Q: What does HISS give for a Si dangling bond (backed by three Si) near the interface of Si2N2O on Si(001) (1.0 Å into the Si from interface 2, total charge 0, reaction: Si-H + H′2 → Si-H′ + HH′) (remark: one path at one site in one model; the same calculation in HSE06 missed its lab check)?
A: The IS energy vs. isolated neutral passivated site + H2(g) is 0.81 eV, the E(TS) w.r.t. isolated passivated site (q = 0) + gas-phase H2 is 2.86 eV and the energy of the final state with respect to the neutral passivated site alone and a free H2 molecule is 0.81 eV.

Task: estimate the r2SCAN-D4/SMD//B3LYP-D4 result for the aqueous cleavage of the Si-O bond of Si(NHSiH3)(OSiH3)(OH)-OSiH3 (a cluster model of silicon oxynitride) by water (helped by H3PO4) (3 further explicit waters, etchant at 1 mol/L, associative path) (remark: this method missed its lab check).
Answer: relative free energy ΔG of the adduct INT3 at 25 °C with the separated reactants as reference 75.6 kJ mol⁻¹, Gibbs free energy change at 25 °C on going from the separated reactants to transition state 4 (breaking of the Si-O bond) 77.1 kJ mol⁻¹ and ΔGPC relative to isolated reactants (T = 25 °C) 29.3 kJ mol⁻¹

Task: estimate the transition-state theory on rev-vdW-DF2//r2SCAN+rVV10 result for the reaction [C11H19O2]* + Hf(NMe2)4 → NMe2* + [C11H19O2]Hf(NMe2)3 (Hf(NMe2)4 = tetrakis(dimethylamido)hafnium) at a full inhibitor layer of 2,2,6,6-tetramethyl-3,5-heptanedione (enol) (bound by Hthd + OH* → C11H19O2* + H2O; 1.4 per nm²) on amorphous SiO2 surface bearing 4.1 OH groups per nm² (A = 1.45 nm², P = 10 Pa) (remark: not checked against measurements; a higher saddle may lie on the way; one patch of a glass that a learned potential made; the reference layer relaxed to a lower form; the slab has a lower form; with estimated vibrations).
Answer: log₁₀ of the net reaction rate per surface site (s⁻¹) at 150 °C, side reactions ignored -37.2, log₁₀ of the net reaction rate per surface site (s⁻¹) at 250 °C, side reactions ignored -31.1 and log₁₀ of the net reaction rate per surface site (s⁻¹) at 350 °C, side reactions ignored -27.0

Task: estimate the B2GP-PLYP-D3(BJ)//ωB97X-D3(BJ) result for the gas-phase ion-pair formation e⁻ + Sn(nBu)Cl2 → Sn(nBu)Cl⁺ + Cl⁻ + e⁻ (remark: not checked against measurements).
Answer: thermodynamic threshold (T = 0 K) 6.89 eV

Task: estimate the HSE06 on r2SCAN geometries result for a Ga atom (bonded to 4 O; 3.54 Å from the defect) at an O vacancy (charge +2; the missing O was bonded to 1 Ga and 3 Zn; nearest metals Zn at 2.1 Å, Zn at 2.6 Å, Zn at 2.7 Å, Ga at 2.9 Å and In at 3.5 Å) in amorphous InGaZnO4 (remark: such values missed their lab check; a learned potential made the glass).
Answer: C_Q(⁷¹Ga) 19.0 MHz

Task: estimate the scalar-relativistic CCSD(T) result for an isolated pair of neutral Kr and Pd atoms (lowest electronic state found, head-on collision, by centre-of-mass energy) (remark: not checked against measurements).
Answer: distance of closest approach r0 at E = 1000 eV 0.658 Å and distance of closest approach r0 at E = 3000 eV 0.468 Å

Task: estimate the r2SCAN + T-matrix and Boltzmann transport result for a substitutional Nb impurity in diamond (C) (charge state +1, off-center Nb, free-carrier scattering neglected) (remark: this method missed its lab check on dopants that give free carriers).
Answer: κph (T = 300 K, n_def = 1 × 10¹⁷ cm⁻³) 2310 W/m-K, 300 K lattice thermal conductivity at a defect density of 1E18 cm-3 2100 W/m-K, kL (300 K, defect conc. 1e19 cm⁻³) 1310 W/m-K and phonon thermal conductivity at room temperature and a defect density of 1 × 10²⁰ cm⁻³ 422 W/m-K

Task: estimate the r2SCAN+rVV10 result for AlEt3 adsorbed on hydroxylated hexagonal La2O3(0001), with 10.0 OH per nm² (undissociated, 0.83 molecules/nm²) (remark: not checked against measurements; one of several forms of this termination; counts from the monomer, though the vapour can be largely dimers; the surface is metastable, as it has a lower form).
Answer: adsorbate binding energy Eb (more negative = stronger binding) -2.46 eV

Q: What does HSE06 on r2SCAN geometries give for C interstitial at the perfect 60° dislocation in Si (Fd-3m) (Burgers vector 1/2⟨110⟩, line along ⟨110⟩, glide plane (111), core structure: glide set, with a 5/7 ring and its core atoms paired along the line, one defect per 15.4 Å of line) (remark: not checked against measurements)?
A: The lowest-formation-energy charge state in the dislocation core, EF at midgap is 0.00 e, the most stable charge state in the bulk with the Fermi level at mid-gap is 0.00 e, the charge transition level ε(+1/0) in the bulk, relative to the VBM is 0.32 eV and the charge transition level ε(0/-1) in the bulk, relative to the VBM is 1.02 eV.

Q: What does r2SCAN+rVV10 give for a shorted capacitor of tetragonal (P4mm) PbTiO3 (001) between Ag(001) electrodes (17 cation planes thick, ending in TiO2, fcc Ag strained to fit the film, abrupt single-domain model) (remark: not checked against measurements; the electrode is strained by up to 5.0%; carriers spilled into the film in r2SCAN+rVV10, so barriers and fields reflect a pinned band edge, not the interface)?
A: The out-of-plane polarization ratio P_mid-film/P_bulk is 67 %.

Task: estimate the PBE0-D3(BJ)//ωB97X-D3(BJ) result for the gas-phase dissociative electron attachment e⁻ + SiMe2(OMe)2 → SiMe2(OMe)⁻ + OCH3 (remark: not checked against measurements).
Answer: thermodynamic threshold (T = 0 K) 4.05 eV

Task: estimate the PW6B95-D3(BJ)//ωB97X-D3(BJ) result for the gas-phase addition reaction of RuO4 with SiH4 giving RuH(O)3(SiH3O) (remark: not checked against measurements; a species has a lower, rearranged form).
Answer: H(products) − H(reactants) at 298 K 11.8 kJ mol⁻¹